Relaxed structures from a DFT study of interstitial F at the Σ3 (111)[1-10] symmetric tilt grain boundary in CsCl-type NiAl

They can include metastable forms and reference structures, such as a clean host or a free molecule. Learned potentials proposed many of the starting structures, and made any amorphous part.

A periodic cell (64 Al, 1 F and 64 Ni atoms), relaxed in r2SCAN with the first 20 atoms held:
129
Lattice="8.0999 0 0 4.05 7.0148 0 0 0 27.1272" pbc="T T T"
Al 1.012 0.585 0
Al 5.062 0.585 0
Al 3.037 4.092 0
Al 7.087 4.092 0
Ni 5.062 2.923 1.181
Ni 9.112 2.923 1.181
Ni 7.087 6.43 1.181
Ni 11.137 6.43 1.181
Al 3.037 1.754 1.759
Al 7.087 1.754 1.759
Al 5.062 5.261 1.759
Al 9.112 5.261 1.759
Al 3.037 1.754 25.368
Al 7.087 1.754 25.368
Al 5.062 5.261 25.368
Al 9.112 5.261 25.368
Ni 5.062 2.923 25.946
Ni 9.112 2.923 25.946
Ni 7.087 6.43 25.946
Ni 11.137 6.43 25.946
Ni 1.007 0.585 2.572
Ni 5.057 0.584 2.567
Ni 3.033 4.092 2.567
Ni 7.081 4.091 2.564
Al 5.05 2.924 3.508
Al 9.098 2.926 3.502
Al 7.076 6.428 3.503
Al 11.124 6.43 3.507
Ni 3.016 1.752 4.244
Ni 7.072 1.756 4.261
Ni 5.047 5.261 4.266
Ni 9.095 5.261 4.262
Al 0.989 0.582 5.078
Al 5.041 0.588 5.077
Al 3.019 4.092 5.079
Al 7.063 4.092 5.08
Ni 5.044 2.93 5.944
Ni 9.079 2.925 5.922
Ni 7.055 6.422 5.928
Ni 11.114 6.431 5.939
Al 3.007 1.754 6.692
Al 7.055 1.754 6.735
Al 9.082 5.264 6.717
Al 5.029 5.258 6.755
Ni 0.975 0.583 7.53
Ni 5.021 0.587 7.532
Ni 2.991 4.087 7.538
Ni 7.063 4.095 7.547
Al 5.026 2.934 8.407
Al 9.064 2.915 8.381
Al 7.035 6.421 8.382
Al 11.101 6.428 8.371
Ni 2.97 1.738 9.095
Ni 7.058 1.743 9.212
Ni 9.06 5.255 9.172
Ni 5.01 5.288 9.281
Al 0.956 0.579 10.021
Al 5.012 0.6 9.96
Al 2.993 4.082 9.973
Al 7.039 4.08 9.979
Ni 11.024 6.422 10.806
Ni 9.04 2.935 10.886
Ni 5.039 2.955 10.942
Ni 7.093 6.366 10.865
Al 2.94 1.69 11.439
Al 7.066 1.782 11.681
Al 9.118 5.248 11.667
Al 5.042 5.315 11.755
Ni 5.089 0.615 12.329
Ni 3.027 4.021 12.329
Ni 7.098 4.138 12.349
F 4.573 6.645 13.054
Al 10.889 6.262 13.549
Ni 3.247 1.827 13.601
Al 5.246 3.043 13.57
Al 9.16 3.061 13.565
Al 7.374 6.367 13.594
Ni 5.149 0.644 14.783
Ni 1.266 0.715 14.776
Ni 3.137 4.081 14.778
Ni 7.173 4.149 14.765
Al 7.205 1.775 15.343
Al 5.148 5.284 15.459
Al 9.201 5.275 15.472
Al 3.135 1.789 15.793
Ni 11.237 6.468 16.108
Ni 5.206 2.952 16.187
Ni 9.153 2.965 16.213
Ni 7.171 6.417 16.214
Al 1.075 0.593 17.134
Al 7.158 4.11 17.14
Al 5.152 0.588 17.151
Al 3.109 4.128 17.15
Ni 7.159 1.772 17.877
Ni 5.13 5.272 17.937
Ni 9.166 5.271 17.955
Ni 3.094 1.755 18.1
Al 5.133 2.935 18.723
Al 9.16 2.934 18.732
Al 7.143 6.431 18.739
Al 11.199 6.447 18.706
Ni 1.061 0.591 19.591
Ni 5.109 0.592 19.592
Ni 3.087 4.098 19.586
Ni 7.139 4.102 19.591
Al 7.134 1.761 20.375
Al 5.106 5.27 20.395
Al 9.163 5.27 20.402
Al 3.083 1.763 20.463
Ni 5.122 2.936 21.186
Ni 9.142 2.936 21.193
Ni 7.13 6.425 21.202
Ni 11.181 6.444 21.166
Al 1.044 0.591 22.049
Al 3.073 4.101 22.048
Al 5.099 0.592 22.05
Al 7.121 4.098 22.051
Ni 3.064 1.759 22.891
Ni 7.116 1.762 22.861
Ni 5.094 5.268 22.866
Ni 9.139 5.266 22.867
Al 5.084 2.928 23.62
Al 9.131 2.928 23.623
Al 7.108 6.433 23.625
Al 11.158 6.435 23.615
Ni 1.016 0.585 24.558
Ni 5.07 0.585 24.56
Ni 3.043 4.095 24.557
Ni 7.093 4.092 24.565

A periodic cell (64 Al and 64 Ni atoms), relaxed in r2SCAN with the first 20 atoms held:
128
Lattice="8.0999 0 0 4.05 7.0148 0 0 0 27.1272" pbc="T T T"
Al 1.012 0.585 0
Al 5.062 0.585 0
Al 3.037 4.092 0
Al 7.087 4.092 0
Ni 5.062 2.923 1.181
Ni 9.112 2.923 1.181
Ni 7.087 6.43 1.181
Ni 11.137 6.43 1.181
Al 3.037 1.754 1.759
Al 7.087 1.754 1.759
Al 5.062 5.261 1.759
Al 9.112 5.261 1.759
Al 3.037 1.754 25.368
Al 7.087 1.754 25.368
Al 5.062 5.261 25.368
Al 9.112 5.261 25.368
Ni 5.062 2.923 25.946
Ni 9.112 2.923 25.946
Ni 7.087 6.43 25.946
Ni 11.137 6.43 25.946
Ni 1.011 0.584 2.582
Ni 5.065 0.584 2.577
Ni 3.038 4.095 2.577
Ni 7.087 4.092 2.568
Al 5.067 2.926 3.517
Al 9.116 2.927 3.511
Al 7.093 6.431 3.511
Al 11.142 6.433 3.52
Ni 3.041 1.756 4.261
Ni 7.096 1.758 4.28
Ni 5.07 5.266 4.279
Ni 9.119 5.265 4.277
Al 1.017 0.587 5.103
Al 5.072 0.591 5.099
Al 3.047 4.097 5.098
Al 7.092 4.095 5.09
Ni 9.11 2.933 5.943
Ni 7.095 6.423 5.943
Ni 5.083 2.935 5.962
Ni 11.151 6.438 5.972
Al 3.046 1.759 6.712
Al 7.095 1.756 6.777
Al 5.068 5.267 6.777
Al 9.125 5.269 6.75
Ni 1.018 0.588 7.572
Ni 5.07 0.583 7.568
Ni 3.039 4.1 7.567
Ni 7.103 4.101 7.551
Al 5.082 2.934 8.431
Al 9.111 2.928 8.405
Al 7.091 6.427 8.405
Al 11.157 6.441 8.437
Ni 3.021 1.744 9.111
Ni 9.126 5.269 9.23
Ni 7.12 1.752 9.296
Ni 5.077 5.291 9.297
Al 5.088 0.599 10.002
Al 3.063 4.106 10.002
Al 7.097 4.098 9.996
Al 1.015 0.586 10.081
Ni 9.098 2.989 10.894
Ni 7.138 6.384 10.894
Ni 5.133 2.964 10.953
Ni 11.146 6.435 10.988
Al 3.014 1.74 11.434
Al 7.183 1.741 11.819
Al 9.158 5.287 11.77
Al 5.099 5.35 11.821
Ni 5.076 0.643 12.355
Ni 3.095 4.074 12.355
Ni 7.142 4.123 12.353
Al 5.237 3.023 13.545
Al 9.147 3.011 13.549
Al 7.182 6.415 13.549
Ni 3.213 1.854 13.596
Al 11.103 6.41 13.57
Ni 1.116 0.643 14.622
Ni 5.056 0.634 14.778
Ni 3.077 4.06 14.778
Ni 7.151 4.128 14.755
Al 7.147 1.756 15.278
Al 5.095 5.31 15.278
Al 9.162 5.289 15.359
Al 3.047 1.759 15.767
Ni 5.145 2.97 16.139
Ni 11.181 6.455 16.109
Ni 9.094 2.96 16.193
Ni 7.111 6.395 16.192
Al 1.018 0.588 17.073
Al 5.094 0.588 17.125
Al 3.056 4.117 17.125
Al 7.104 4.102 17.11
Ni 7.109 1.763 17.833
Ni 5.081 5.275 17.833
Ni 9.116 5.263 17.904
Ni 3.033 1.751 18.074
Al 5.085 2.936 18.689
Al 9.109 2.929 18.71
Al 7.091 6.424 18.71
Al 11.155 6.44 18.679
Ni 1.017 0.587 19.558
Ni 5.066 0.589 19.561
Ni 3.043 4.093 19.561
Ni 7.096 4.097 19.569
Al 7.095 1.755 20.35
Al 5.068 5.266 20.349
Al 3.045 1.758 20.441
Al 9.124 5.268 20.37
Ni 11.15 6.437 21.145
Ni 5.087 2.937 21.163
Ni 9.107 2.934 21.18
Ni 7.094 6.419 21.18
Al 1.016 0.587 22.028
Al 5.072 0.589 22.029
Al 3.047 4.098 22.029
Al 7.093 4.095 22.034
Ni 7.095 1.759 22.846
Ni 5.071 5.265 22.845
Ni 3.041 1.756 22.877
Ni 9.118 5.264 22.851
Al 5.069 2.927 23.61
Al 9.114 2.927 23.615
Al 7.092 6.43 23.615
Al 11.142 6.433 23.605
Ni 1.011 0.584 24.549
Ni 5.064 0.584 24.55
Ni 3.038 4.094 24.549
Ni 7.087 4.092 24.559

A slab (64 Al, 1 F and 64 Ni atoms), relaxed in r2SCAN with the first 20 atoms held:
129
Lattice="8.0999 0 0 4.05 7.0148 0 0 0 38.69" pbc="T T F"
Al 3.035 1.76 18.097
Al 7.085 1.76 18.097
Al 5.06 5.267 18.097
Al 9.11 5.267 18.097
Ni 5.06 2.929 18.69
Ni 9.11 2.929 18.69
Ni 7.085 6.436 18.69
Ni 11.135 6.436 18.69
Al 1.01 0.59 19.867
Al 5.06 0.59 19.867
Al 3.035 4.098 19.867
Al 7.085 4.098 19.867
Ni 5.06 2.929 21.057
Ni 9.11 2.929 21.057
Ni 7.085 6.436 21.057
Ni 11.135 6.436 21.057
Al 3.035 1.76 21.625
Al 7.085 1.76 21.625
Al 5.06 5.267 21.625
Al 9.11 5.267 21.625
F 11.135 6.426 4.709
Ni 3.036 1.752 5.995
Al 11.135 6.432 6.364
Al 5.062 2.924 6.47
Al 9.109 2.923 6.47
Al 7.085 6.427 6.47
Ni 1.044 0.603 7.382
Ni 5.027 0.603 7.382
Ni 3.035 4.052 7.382
Ni 7.086 4.09 7.372
Al 7.085 1.757 8.005
Al 5.064 5.258 8.004
Al 9.107 5.258 8.004
Al 3.035 1.754 8.246
Ni 11.136 6.43 8.799
Ni 5.091 2.939 8.975
Ni 9.08 2.939 8.975
Ni 7.085 6.394 8.975
Al 0.998 0.578 9.778
Al 5.073 0.577 9.778
Al 3.035 4.108 9.778
Al 7.085 4.092 9.799
Ni 7.085 1.761 10.573
Ni 5.067 5.258 10.572
Ni 9.104 5.258 10.573
Ni 3.035 1.754 10.655
Al 5.066 2.927 11.432
Al 9.105 2.927 11.432
Al 7.085 6.424 11.432
Al 11.135 6.431 11.382
Ni 1.004 0.584 12.255
Ni 5.067 0.584 12.255
Ni 3.035 4.103 12.254
Ni 7.085 4.095 12.302
Al 3.035 1.756 13.102
Al 7.085 1.751 13.077
Al 5.056 5.266 13.076
Al 9.115 5.266 13.077
Ni 5.069 2.93 13.892
Ni 9.102 2.93 13.892
Ni 7.085 6.424 13.891
Ni 11.135 6.433 13.873
Al 1.009 0.588 14.745
Al 5.061 0.588 14.745
Al 3.035 4.096 14.744
Al 7.085 4.096 14.761
Ni 3.035 1.757 15.57
Ni 7.085 1.757 15.569
Ni 5.06 5.265 15.568
Ni 9.111 5.265 15.568
Al 5.059 2.926 16.343
Al 9.111 2.926 16.343
Al 7.085 6.436 16.343
Al 11.135 6.434 16.337
Ni 1.008 0.589 17.279
Ni 5.062 0.589 17.279
Ni 3.035 4.1 17.279
Ni 7.085 4.097 17.287
Ni 1.01 0.59 22.462
Ni 5.06 0.591 22.461
Ni 3.036 4.097 22.461
Ni 7.084 4.097 22.461
Al 5.06 2.927 23.401
Al 9.11 2.927 23.395
Al 7.085 6.434 23.395
Al 11.135 6.434 23.395
Ni 3.03 1.755 24.16
Ni 7.089 1.755 24.16
Ni 5.06 5.269 24.158
Ni 9.11 5.264 24.154
Al 1.01 0.588 25
Al 5.06 0.591 24.988
Al 3.038 4.094 24.988
Al 7.082 4.094 24.988
Ni 9.11 2.923 25.836
Ni 7.082 6.436 25.837
Ni 11.138 6.436 25.836
Ni 5.06 2.927 25.86
Al 9.11 5.263 26.638
Al 3.033 1.755 26.66
Al 7.086 1.755 26.66
Al 5.06 5.266 26.66
Ni 1.01 0.587 27.496
Ni 5.06 0.581 27.459
Ni 3.03 4.097 27.46
Ni 7.09 4.097 27.46
Al 5.06 2.925 28.337
Al 9.11 2.918 28.319
Al 7.078 6.437 28.319
Al 11.141 6.437 28.319
Ni 9.11 5.262 29.102
Ni 3.009 1.741 29.158
Ni 7.111 1.741 29.158
Ni 5.06 5.292 29.158
Al 5.06 0.586 29.896
Al 3.034 4.095 29.896
Al 7.086 4.095 29.896
Al 1.01 0.587 30.058
Ni 5.06 2.924 30.839
Ni 9.11 2.939 30.81
Ni 7.098 6.424 30.81
Ni 11.121 6.424 30.81
Al 3.006 1.739 31.66
Al 7.113 1.739 31.66
Al 5.059 5.295 31.66
Al 9.109 5.263 31.675
Ni 5.059 0.601 32.154
Ni 3.047 4.086 32.155
Ni 7.071 4.086 32.155

A slab (64 Al and 64 Ni atoms), relaxed in r2SCAN with the first 20 atoms held:
128
Lattice="8.0999 0 0 4.05 7.0148 0 0 0 38.69" pbc="T T F"
Al 3.035 1.76 18.097
Al 7.085 1.76 18.097
Al 5.06 5.267 18.097
Al 9.11 5.267 18.097
Ni 5.06 2.929 18.69
Ni 9.11 2.929 18.69
Ni 7.085 6.436 18.69
Ni 11.135 6.436 18.69
Al 1.01 0.59 19.867
Al 5.06 0.59 19.867
Al 3.035 4.098 19.867
Al 7.085 4.098 19.867
Ni 5.06 2.929 21.057
Ni 9.11 2.929 21.057
Ni 7.085 6.436 21.057
Ni 11.135 6.436 21.057
Al 3.035 1.76 21.625
Al 7.085 1.76 21.625
Al 5.06 5.267 21.625
Al 9.11 5.267 21.625
Ni 3.034 1.753 5.984
Al 5.076 2.934 6.461
Al 9.093 2.934 6.461
Al 7.084 6.41 6.461
Al 11.134 6.431 6.514
Ni 1.023 0.591 7.325
Ni 5.046 0.591 7.325
Ni 3.034 4.075 7.325
Ni 7.084 4.09 7.364
Al 7.084 1.756 8.034
Al 5.062 5.259 8.034
Al 9.107 5.259 8.034
Al 3.034 1.754 8.233
Ni 11.134 6.429 8.911
Ni 5.088 2.938 8.95
Ni 9.08 2.938 8.95
Ni 7.084 6.397 8.95
Al 1.004 0.582 9.768
Al 5.065 0.582 9.768
Al 3.034 4.099 9.768
Al 7.084 4.093 9.796
Ni 3.034 1.754 10.645
Ni 7.084 1.759 10.589
Ni 5.063 5.26 10.589
Ni 9.105 5.26 10.589
Al 5.063 2.926 11.421
Al 9.106 2.926 11.421
Al 7.084 6.427 11.421
Al 11.134 6.431 11.404
Ni 1.007 0.587 12.261
Ni 5.062 0.587 12.261
Ni 3.034 4.099 12.26
Ni 7.084 4.096 12.29
Al 3.034 1.757 13.099
Al 7.085 1.753 13.081
Al 5.056 5.266 13.081
Al 9.113 5.266 13.081
Ni 5.066 2.928 13.887
Ni 9.104 2.929 13.887
Ni 7.085 6.426 13.887
Ni 11.135 6.433 13.877
Al 1.009 0.588 14.747
Al 5.06 0.588 14.747
Al 3.035 4.096 14.746
Al 7.085 4.096 14.757
Ni 3.035 1.757 15.57
Ni 7.085 1.757 15.571
Ni 5.06 5.265 15.57
Ni 9.11 5.265 15.57
Al 5.059 2.926 16.342
Al 9.111 2.926 16.342
Al 7.085 6.436 16.342
Al 11.135 6.434 16.338
Ni 1.008 0.59 17.28
Ni 5.061 0.589 17.28
Ni 3.035 4.099 17.279
Ni 7.085 4.098 17.283
Ni 1.01 0.59 22.463
Ni 5.06 0.591 22.462
Ni 3.036 4.097 22.462
Ni 7.084 4.097 22.462
Al 5.06 2.927 23.402
Al 9.11 2.927 23.395
Al 7.085 6.434 23.395
Al 11.135 6.434 23.395
Ni 3.031 1.754 24.16
Ni 7.089 1.754 24.16
Ni 5.06 5.269 24.159
Ni 9.11 5.264 24.155
Al 1.01 0.587 25.001
Al 5.06 0.591 24.989
Al 3.038 4.093 24.989
Al 7.082 4.093 24.989
Ni 9.11 2.922 25.837
Ni 7.082 6.435 25.837
Ni 11.138 6.435 25.837
Ni 5.06 2.926 25.861
Al 9.11 5.263 26.64
Al 3.033 1.754 26.662
Al 7.087 1.754 26.662
Al 5.06 5.265 26.661
Ni 1.01 0.586 27.497
Ni 5.06 0.58 27.461
Ni 3.03 4.096 27.461
Ni 7.09 4.096 27.461
Al 5.06 2.925 28.338
Al 9.11 2.917 28.321
Al 7.078 6.436 28.32
Al 11.141 6.436 28.32
Ni 9.11 5.262 29.103
Ni 3.009 1.74 29.16
Ni 7.111 1.74 29.16
Ni 5.06 5.292 29.16
Al 5.06 0.585 29.898
Al 3.034 4.094 29.898
Al 7.086 4.094 29.898
Al 1.01 0.586 30.059
Ni 5.06 2.923 30.841
Ni 9.11 2.938 30.812
Ni 7.098 6.423 30.811
Ni 11.121 6.423 30.811
Al 3.007 1.738 31.662
Al 7.113 1.738 31.661
Al 5.06 5.294 31.661
Al 9.11 5.262 31.677
Ni 5.06 0.6 32.156
Ni 3.048 4.085 32.157
Ni 7.072 4.085 32.157

A slab (64 Al, 1 F and 64 Ni atoms), relaxed in r2SCAN with the first 20 atoms held:
129
Lattice="8.0999 0 0 4.05 7.0148 0 0 0 38.69" pbc="T T F"
Al 3.035 1.76 18.097
Al 7.085 1.76 18.097
Al 5.06 5.267 18.097
Al 9.11 5.267 18.097
Ni 5.06 2.929 18.69
Ni 9.11 2.929 18.69
Ni 7.085 6.436 18.69
Ni 11.135 6.436 18.69
Al 1.01 0.59 19.867
Al 5.06 0.59 19.867
Al 3.035 4.098 19.867
Al 7.085 4.098 19.867
Ni 5.06 2.929 21.057
Ni 9.11 2.929 21.057
Ni 7.085 6.436 21.057
Ni 11.135 6.436 21.057
Al 3.035 1.76 21.625
Al 7.085 1.76 21.625
Al 5.06 5.267 21.625
Al 9.11 5.267 21.625
F 9.101 2.909 4.725
Al 9.101 2.916 6.382
Al 5.05 2.947 6.54
Al 7.048 6.404 6.54
Al 11.153 6.403 6.54
Ni 1 0.553 7.426
Ni 5.05 0.572 7.357
Ni 3.041 4.088 7.426
Ni 7.06 4.088 7.425
Al 3.03 1.74 8.004
Al 7.071 1.74 8.003
Al 9.101 5.256 8.005
Al 5.051 5.25 8.061
Ni 9.101 2.912 8.861
Ni 5.051 2.909 8.987
Ni 7.079 6.421 8.988
Ni 11.123 6.421 8.988
Al 1.002 0.584 9.798
Al 5.051 0.576 9.775
Al 3.02 4.08 9.798
Al 7.083 4.08 9.798
Ni 3.03 1.745 10.568
Ni 7.074 1.745 10.568
Ni 5.052 5.254 10.601
Ni 9.102 5.258 10.57
Al 5.053 2.913 11.435
Al 9.102 2.916 11.401
Al 7.08 6.426 11.435
Al 11.125 6.426 11.435
Ni 1.004 0.587 12.266
Ni 5.053 0.582 12.279
Ni 3.024 4.087 12.265
Ni 7.083 4.087 12.265
Al 3.027 1.751 13.078
Al 7.081 1.751 13.078
Al 5.054 5.258 13.088
Al 9.104 5.256 13.078
Ni 5.054 2.916 13.89
Ni 9.104 2.919 13.883
Ni 7.082 6.428 13.891
Ni 11.127 6.428 13.891
Al 1.006 0.584 14.748
Al 3.03 4.09 14.747
Al 7.081 4.09 14.747
Al 5.056 0.583 14.753
Ni 3.032 1.753 15.567
Ni 7.081 1.753 15.567
Ni 5.056 5.26 15.57
Ni 9.106 5.261 15.567
Al 5.057 2.924 16.342
Al 9.107 2.924 16.34
Al 7.082 6.432 16.343
Al 11.132 6.432 16.343
Ni 1.009 0.59 17.281
Ni 5.059 0.589 17.285
Ni 3.033 4.096 17.28
Ni 7.085 4.096 17.28
Ni 1.011 0.589 22.46
Ni 5.061 0.589 22.46
Ni 3.036 4.096 22.46
Ni 7.085 4.096 22.46
Al 5.062 2.924 23.397
Al 9.112 2.924 23.397
Al 7.086 6.431 23.397
Al 11.136 6.431 23.397
Ni 3.037 1.753 24.156
Ni 7.087 1.753 24.156
Ni 5.062 5.26 24.157
Ni 9.112 5.26 24.156
Al 1.012 0.582 24.991
Al 5.062 0.582 24.991
Al 3.038 4.09 24.991
Al 7.087 4.09 24.991
Ni 5.063 2.92 25.845
Ni 9.113 2.92 25.845
Ni 7.088 6.427 25.845
Ni 11.138 6.427 25.845
Al 3.038 1.749 26.653
Al 7.088 1.749 26.653
Al 5.063 5.256 26.653
Al 9.113 5.256 26.653
Ni 1.014 0.579 27.467
Ni 5.064 0.579 27.468
Ni 3.039 4.086 27.467
Ni 7.089 4.086 27.467
Al 5.064 2.917 28.331
Al 9.114 2.917 28.331
Al 7.089 6.424 28.331
Al 11.139 6.424 28.331
Ni 3.039 1.746 29.136
Ni 7.089 1.746 29.136
Ni 5.064 5.254 29.136
Ni 9.114 5.254 29.136
Al 1.015 0.577 29.916
Al 5.065 0.577 29.916
Al 3.04 4.084 29.916
Al 7.09 4.084 29.916
Ni 5.065 2.913 30.858
Ni 9.115 2.913 30.858
Ni 7.09 6.421 30.858
Ni 11.14 6.421 30.858
Al 3.04 1.744 31.673
Al 7.09 1.744 31.673
Al 5.065 5.251 31.673
Al 9.115 5.251 31.673
Ni 1.016 0.574 32.183
Ni 5.066 0.575 32.183
Ni 3.041 4.082 32.183
Ni 7.091 4.082 32.183

A slab (64 Al, 1 F and 64 Ni atoms), relaxed in r2SCAN with the first 20 atoms held:
129
Lattice="8.0999 0 0 4.05 7.0148 0 0 0 38.69" pbc="T T F"
Al 3.035 1.76 18.097
Al 7.085 1.76 18.097
Al 5.06 5.267 18.097
Al 9.11 5.267 18.097
Ni 5.06 2.929 18.69
Ni 9.11 2.929 18.69
Ni 7.085 6.436 18.69
Ni 11.135 6.436 18.69
Al 1.01 0.59 19.867
Al 5.06 0.59 19.867
Al 3.035 4.098 19.867
Al 7.085 4.098 19.867
Ni 5.06 2.929 21.057
Ni 9.11 2.929 21.057
Ni 7.085 6.436 21.057
Ni 11.135 6.436 21.057
Al 3.035 1.76 21.625
Al 7.085 1.76 21.625
Al 5.06 5.267 21.625
Al 9.11 5.267 21.625
F 5.059 2.519 4.881
Ni 9.108 5.161 5.941
Al 5.058 3.236 6.372
Al 9.108 2.86 6.503
Al 7.03 6.293 6.464
Al 11.186 6.292 6.464
Ni 1.008 0.556 7.349
Ni 3 4.052 7.395
Ni 7.115 4.052 7.395
Al 3.041 1.706 8.05
Al 7.075 1.706 8.05
Al 5.058 5.263 8.117
Al 9.108 5.311 8.187
Ni 5.058 2.898 8.803
Ni 9.108 2.898 8.976
Ni 7.04 6.414 8.989
Ni 11.176 6.414 8.989
Al 5.058 0.589 9.71
Al 1.008 0.583 9.798
Al 3.041 4.073 9.791
Al 7.075 4.073 9.79
Ni 3.04 1.732 10.568
Ni 7.077 1.732 10.568
Ni 5.058 5.255 10.619
Ni 9.108 5.277 10.618
Al 5.058 2.908 11.387
Al 9.108 2.918 11.425
Al 7.085 6.432 11.438
Al 11.132 6.432 11.438
Ni 5.059 0.593 12.247
Ni 1.008 0.586 12.293
Ni 3.048 4.095 12.257
Ni 7.069 4.095 12.257
Al 3.038 1.756 13.075
Al 7.079 1.756 13.075
Al 5.059 5.258 13.098
Al 9.108 5.262 13.089
Ni 5.059 2.919 13.878
Ni 9.109 2.918 13.881
Ni 7.08 6.435 13.897
Ni 11.138 6.435 13.897
Al 5.059 0.585 14.741
Al 3.033 4.091 14.745
Al 7.085 4.091 14.745
Al 1.009 0.588 14.758
Ni 3.036 1.752 15.569
Ni 7.082 1.752 15.569
Ni 5.059 5.261 15.573
Ni 9.109 5.261 15.569
Al 5.059 2.925 16.338
Al 9.109 2.925 16.34
Al 7.085 6.431 16.344
Al 11.133 6.431 16.344
Ni 1.01 0.59 17.286
Ni 5.06 0.592 17.276
Ni 3.037 4.096 17.279
Ni 7.083 4.096 17.279
Ni 1.01 0.59 22.461
Ni 5.06 0.59 22.461
Ni 3.035 4.097 22.461
Ni 7.085 4.097 22.461
Al 5.06 2.926 23.397
Al 9.11 2.926 23.397
Al 7.085 6.433 23.397
Al 11.135 6.433 23.397
Ni 3.035 1.756 24.157
Ni 7.085 1.756 24.157
Ni 5.06 5.263 24.157
Ni 9.11 5.263 24.157
Al 1.01 0.586 24.991
Al 5.06 0.586 24.991
Al 3.035 4.094 24.991
Al 7.085 4.094 24.991
Ni 5.061 2.925 25.845
Ni 9.111 2.925 25.845
Ni 7.085 6.432 25.845
Ni 11.135 6.432 25.845
Al 3.036 1.754 26.653
Al 7.086 1.754 26.653
Al 5.061 5.262 26.653
Al 9.111 5.262 26.653
Ni 1.011 0.585 27.467
Ni 5.061 0.585 27.467
Ni 3.035 4.092 27.467
Ni 7.085 4.092 27.467
Al 5.061 2.924 28.331
Al 9.111 2.924 28.331
Al 7.086 6.431 28.331
Al 11.136 6.431 28.331
Ni 3.036 1.754 29.136
Ni 7.086 1.754 29.136
Ni 5.061 5.261 29.136
Ni 9.111 5.261 29.136
Al 1.011 0.585 29.916
Al 5.061 0.585 29.916
Al 3.036 4.092 29.916
Al 7.086 4.092 29.916
Ni 5.061 2.922 30.857
Ni 9.111 2.922 30.857
Ni 7.086 6.43 30.857
Ni 11.136 6.43 30.857
Al 3.036 1.753 31.673
Al 7.086 1.753 31.673
Al 5.061 5.26 31.673
Al 9.111 5.261 31.673
Ni 1.011 0.584 32.183
Ni 5.061 0.584 32.183
Ni 3.036 4.091 32.183
Ni 7.086 4.091 32.183

A slab (64 Al and 64 Ni atoms), relaxed in r2SCAN with the first 20 atoms held:
128
Lattice="8.0999 0 0 4.05 7.0148 0 0 0 38.69" pbc="T T F"
Al 3.035 1.76 18.097
Al 7.085 1.76 18.097
Al 5.06 5.267 18.097
Al 9.11 5.267 18.097
Ni 5.06 2.929 18.69
Ni 9.11 2.929 18.69
Ni 7.085 6.436 18.69
Ni 11.135 6.436 18.69
Al 1.01 0.59 19.867
Al 5.06 0.59 19.867
Al 3.035 4.098 19.867
Al 7.085 4.098 19.867
Ni 5.06 2.929 21.057
Ni 9.11 2.929 21.057
Ni 7.085 6.436 21.057
Ni 11.135 6.436 21.057
Al 3.035 1.76 21.625
Al 7.085 1.76 21.625
Al 5.06 5.267 21.625
Al 9.11 5.267 21.625
Ni 9.111 5.171 5.939
Al 9.111 2.847 6.481
Al 5.061 3.164 6.497
Al 7.049 6.33 6.465
Al 11.173 6.33 6.465
Ni 1.011 0.564 7.349
Ni 3.011 4.042 7.334
Ni 7.111 4.042 7.334
Al 3.058 1.712 8.055
Al 7.064 1.712 8.055
Al 5.061 5.275 8.125
Al 9.111 5.311 8.183
Ni 5.061 2.922 8.902
Ni 9.111 2.9 8.944
Ni 7.044 6.428 8.976
Ni 11.178 6.429 8.976
Al 5.061 0.59 9.721
Al 1.011 0.596 9.796
Al 3.037 4.086 9.771
Al 7.084 4.086 9.771
Ni 3.046 1.752 10.581
Ni 7.075 1.752 10.581
Ni 5.061 5.274 10.622
Ni 9.111 5.279 10.611
Al 5.061 2.921 11.407
Al 9.111 2.924 11.412
Al 7.089 6.44 11.431
Al 11.133 6.44 11.431
Ni 1.011 0.59 12.284
Ni 5.061 0.594 12.254
Ni 3.045 4.098 12.253
Ni 7.076 4.098 12.253
Al 3.039 1.759 13.079
Al 7.082 1.759 13.079
Al 5.06 5.263 13.097
Al 9.11 5.264 13.087
Ni 5.06 2.924 13.883
Ni 9.11 2.918 13.874
Ni 7.084 6.435 13.893
Ni 11.137 6.435 13.893
Al 5.06 0.588 14.744
Al 3.033 4.094 14.745
Al 7.087 4.094 14.745
Al 1.01 0.59 14.755
Ni 3.037 1.757 15.572
Ni 7.083 1.757 15.572
Ni 5.06 5.264 15.571
Ni 9.11 5.264 15.568
Al 5.06 2.928 16.339
Al 9.11 2.928 16.338
Al 7.086 6.433 16.343
Al 11.134 6.433 16.343
Ni 1.01 0.59 17.283
Ni 5.06 0.593 17.276
Ni 3.036 4.097 17.278
Ni 7.084 4.097 17.278
Ni 1.01 0.59 22.462
Ni 5.06 0.59 22.462
Ni 3.035 4.097 22.461
Ni 7.085 4.097 22.461
Al 5.06 2.926 23.398
Al 9.11 2.926 23.398
Al 7.085 6.434 23.398
Al 11.135 6.434 23.398
Ni 3.035 1.756 24.157
Ni 7.085 1.756 24.157
Ni 5.06 5.263 24.157
Ni 9.11 5.263 24.157
Al 1.01 0.587 24.991
Al 5.06 0.587 24.991
Al 3.035 4.094 24.991
Al 7.085 4.094 24.991
Ni 5.06 2.925 25.846
Ni 9.11 2.925 25.846
Ni 7.085 6.433 25.846
Ni 11.135 6.433 25.846
Al 3.035 1.755 26.654
Al 7.085 1.755 26.654
Al 5.06 5.262 26.654
Al 9.11 5.262 26.654
Ni 1.01 0.585 27.468
Ni 5.06 0.585 27.468
Ni 3.035 4.093 27.468
Ni 7.085 4.093 27.468
Al 5.06 2.924 28.332
Al 9.11 2.924 28.332
Al 7.085 6.432 28.332
Al 11.135 6.432 28.332
Ni 3.035 1.754 29.137
Ni 7.085 1.754 29.137
Ni 5.06 5.262 29.137
Ni 9.11 5.262 29.137
Al 1.01 0.586 29.917
Al 5.06 0.586 29.917
Al 3.035 4.093 29.917
Al 7.085 4.093 29.917
Ni 5.06 2.923 30.859
Ni 9.11 2.923 30.859
Ni 7.085 6.43 30.859
Ni 11.135 6.43 30.859
Al 3.035 1.754 31.674
Al 7.085 1.754 31.674
Al 5.06 5.261 31.674
Al 9.11 5.261 31.674
Ni 1.01 0.585 32.184
Ni 5.06 0.585 32.184
Ni 3.035 4.092 32.184
Ni 7.085 4.092 32.184
